We ran SevenNet-l3i5 (machine-learned potential) on RhCoZnAl in F-43m and found that its ΔEf is -0.5 eV atom⁻¹.

We ran rev-vdW-DF2 on Ta3W2Mo2 in P-1, no. 2 (remark: doubtful: it includes the strain energy of another functional's geometry) and found that its ΔEf is -0.1 eV atom⁻¹.

When ordered Ta0.5Nb0.5Ni in Imma, no. 74 is calculated with HSE, the ΔEf is -0.2 eV atom⁻¹.

We ran HSE on InGa3As2Sb2 in Cm, no. 8 and found that its ΔEf is -0.3 eV atom⁻¹.

We ran HSE on Au3Ag7 in C2/m (remark: doubtful: it includes the strain energy of another functional's geometry) and found that its ΔEf is 0.0 eV atom⁻¹.

When OsHBr6 in C2/m, no. 12 is calculated with LDA (remark: doubtful), the ΔEf is -0.7 eV atom⁻¹.

We ran LDA on CsHgBrI2 in P21/m, no. 11 (remark: doubtful: it includes the strain energy of another functional's geometry) and found that its ΔEf is -1.2 eV atom⁻¹.

We ran RPA@r2SCAN on MgPdO3 in R-3, no. 148 and found that its ΔEf is -1.5 eV atom⁻¹.

We ran HSE on Ag4In4Te3Se5 in P1, no. 1 and found that its ΔEf is -0.5 eV atom⁻¹.

We ran r2SCAN+D3(BJ) on Sr2Nb2O7 in C2/m, no. 12 and found that its ΔEf is -3.1 eV atom⁻¹.

When BaSrTiSnO6 in F-43m is calculated with GGA-PBEsol, the ΔEf is -2.8 eV atom⁻¹.

When Ti6ZnTe2 in P-62m is calculated with r2SCAN+rVV10+SOC (remark: doubtful: it includes the strain energy of another functional's geometry), the ΔEf is -0.4 eV atom⁻¹.

We ran rev-vdW-DF2 on a 2D sheet of W2S2SeTe in Cm, no. 8 (1L) and found that its ΔEf is -0.5 eV atom⁻¹.

When Cu2ZnGeS2Se2 in Pmn21, no. 31 is calculated with HSE (remark: doubtful: it includes the strain energy of another functional's geometry), the ΔEf is -0.5 eV atom⁻¹.

We ran LDA on In2Ga3As3Sb2 in Imm2, no. 44 (remark: doubtful: it includes the strain energy of another functional's geometry) and found that its ΔEf is -0.2 eV atom⁻¹.

When Pd7In in I4/mmm, no. 139 is calculated with HSE (remark: doubtful: it includes the strain energy of another functional's geometry), the ΔEf is -0.3 eV atom⁻¹.

We ran r²SCAN on ZrRuFeSn in P-43m, no. 215 and found that its ΔEf is -0.3 eV atom⁻¹.

We ran optB88-vdW on Mn2Fe4GeGa in Amm2 (remark: doubtful: it includes the strain energy of another functional's geometry) and found that its ΔEf is -0.1 eV atom⁻¹.

We ran LAK on SnGe2SiSe7S in P1, no. 1 (remark: doubtful: it includes the strain energy of another functional's geometry) and found that its ΔEf is -0.4 eV atom⁻¹.

When CaIrP in I41md, no. 109 is calculated with r²SCAN, the ΔEf is -1.1 eV atom⁻¹.

We ran GGA-PBEsol on Nb10PtAu in P-1, no. 2 and found that its ΔEf is -0.1 eV atom⁻¹.

We ran GGA-PBEsol on Al5As3PSb in Cm, no. 8 and found that its ΔEf is -0.4 eV atom⁻¹.

When ordered Ta0.5Nb0.5W2 in P-1, no. 2 is calculated with GGA-PBEsol, the ΔEf is -0.1 eV atom⁻¹.

We ran rev-vdW-DF2 on ZrHfS3Te in Cm, no. 8 and found that its ΔEf is -1.5 eV atom⁻¹.